Computed values

An O atom (bonded to 2 In and 1 Zn; 3.17 Å from the defect) at interstitial H (charge +1; as a hydroxyl; nearest metals Zn at 2.5 Å, In at 2.6 Å, Ga at 2.9 Å, Zn at 2.9 Å and Zn at 3.1 Å) in melt-quenched amorphous InGaZnO4 (quench rate 3 K/ps) was studied in r²SCAN (remark: not checked against measurements; a learned potential made the glass; includes a lasting rearrangement of the glass; without the cell's charged background, about 0.2 eV higher per unit of positive charge; with the core hole its sign may differ), where its ΔE_B(O 1s, initial state) with respect to the pristine-film O average equals -0.19 eV and its ΔE_B(O 1s, initial state) with respect to the same site in the defect-free cell equals 0.27 eV.